We ran r2SCAN meta-GGA on cubic Cd$_3$ZnS$_4$ (P-43m) and found that its highest thickness-shear piezoelectric coupling K² is 2.9 %, its largest effective e$_{31}$ of a substrate-clamped film is 0.29 C/m2 and its largest piezoelectric energy harvesting (PEH) figure of merit is 1.0 GPa.
We ran r2SCAN+rVV10 on monoclinic WO(P$_2$O$_7$) (C2/m) (evaluated at temperature T = 300 K) and found that its frequency ω at which the normalized cumulative κ$_L$ reaches 50% is 60 1/cm and its frequency ω at which the normalized cumulative κ$_L$ reaches 90% is 328 1/cm.
When cubic In$_7$AlSb$_8$ (F-43m) is calculated with r2SCAN meta-GGA, the thermal-expansion term (dE_g/dT)_TE at 300 K is -0.11 meV/K, the lattice expansion contribution to the zero-point renormalization of the band gap is -19 meV and the ΔE$_g$(300 K) from thermal expansion (incl. zero-point) is -39 meV.
When Ca3Ge2As4 (P21/c) is calculated with r2SCAN+SOC (remark: The undoped crystal's own electrons and holes change the coefficient by 10 μV/K or more up to 10¹⁸ per cm³ at 900 K, and the second set's often at heavier doping and lower temperature too. Those values hang on the gap, and on giving electrons and holes the same relaxation time. r2SCAN usually makes a gap too narrow. In the DFT code and without spin-orbit coupling, HSE06 gives these bands a gap of 1.22 eV), the intrinsic σ/τ at 600 K is 0.00094 ×10¹⁸ per Ω m s and the intrinsic σ/τ at 900 K is 0.030 ×10¹⁸ per Ω m s.
We ran r2SCAN and HSE06 on monoclinic Ba$_2$SrY$_2$Cu$_2$PtO$_{10}$ (C2/m) and found that its clamped-ion dielectric permittivity ε(∞) is 4.27, its lattice contribution to the permittivity ε$_{latt}$ is 10.4, its refractive index (RI) is 2.07, its birefringence Δn is 0.160, its sub-bandgap reflectance is 0.121 and its electronic polarizability is 31.4 Å³ per formula unit.
We ran r2SCAN meta-GGA on CaHfTeO6 (P-31c) and found that its highest polar LO phonon frequency is 725 1/cm.
When tetragonal HoAgTe$_2$ (P-42$_1$m) (evaluated at temperature T = 300 K) is calculated with r2SCAN+rVV10, the median heat-carrier MFP is 31 nm, the median group velocity of heat-carrying phonons is 1.6 km s⁻¹ and the median relaxation time of heat-carrying phonons is 19 ps.
We ran r2SCAN meta-GGA on Zn2Ge3O8 (P4332) and found that its gravimetric heat capacity (T = 300 K) is 0.492 J g⁻¹ K⁻¹.